Simulation summary

At the PBE0-D4//rev-vdW-DF2 level, the sublimation Zn2(C6H10NS2)4(s) → Zn2(C6H10NS2)4(g) (C6H10NS2 has SMILES S=C([S-])N1CCCCC1) (molecular crystal, space group P-1, 1 formula unit per primitive cell) (remark: the same calculation in rev-vdW-DF2 missed its lab check on differences between like compounds) shows a static energy of sublimation ΔE_sub, phonons and molecular vibrations excluded of 243.1 kJ/mol, an approximate solid-to-gas enthalpy change at 298 K (static energy change − 2RT) of 238.1 kJ/mol and a D4 vdW part of the vibrationless sublimation energy of 248.3 kJ/mol.
According to rev-vdW-DF2, solid Al(C4H11N)(Me)Cl2 (C4H11N has SMILES CC(C)(C)N) (crystalline molecular solid of P212121 symmetry, 4 formula units per primitive unit cell) (remark: this method missed its lab check on differences between like compounds; this functional's sublimation energies depend on the pseudopotentials) has a static energy of sublimation ΔE_sub, phonons and molecular vibrations excluded of 115.4 kJ/mol, an enthalpy change on sublimation at 298 K of 110.4 kJ/mol, an intermolecular cohesive energy (molecules fixed in their crystal conformation) of 125.7 kJ/mol and a molecular relaxation energy (gas-phase minimum minus isolated molecule at its crystal geometry) of -10.3 kJ/mol.
According to PBE0-D4//rev-vdW-DF2, solid Zr(C11H19O4)2(NEt2)2 (C11H19O4 has SMILES CC(C)(C)OC(=O)C=C([O-])OC(C)(C)C) (molecular crystal, space group P-1, 4 formula units per primitive cell, hypothetical packing copied from the Hf analogue, an ordered model of a disordered crystal) (remark: the same calculation in rev-vdW-DF2 missed its lab check on differences between like compounds) has a static energy of sublimation ΔE_sub, phonons and molecular vibrations excluded of 140.4 kJ/mol, an approximate solid-to-gas enthalpy change at 298 K (static energy change − 2RT) of 135.5 kJ/mol and a D4 vdW part of the vibrationless sublimation energy of 159.7 kJ/mol.
According to rev-vdW-DF2, the sublimation 1/2 Cd2(S2CNEt2)4(s) → CdC10H20N2S4(g) (molecular solid crystallizing in P21/c, primitive cell containing 2 formula units) (remark: this method missed its lab check on differences between like compounds; this functional's sublimation energies depend on the pseudopotentials) has a static energy of sublimation ΔE_sub, phonons and molecular vibrations excluded of 168.8 kJ/mol and an enthalpy change on sublimation at 298 K of 165.3 kJ/mol.